Computed values

crystal & symmetry & functional & remark & mixing energy relative to CaO and ZnO in the Fm-3m structure [meV atom⁻¹] \\
\hline
CaZn$_{3}$O$_{4}$ & Pm-3m & PET-OMAD-S (machine-learned potential) & doubtful: the cell and its end members may not have kept one structure & 77.88 \\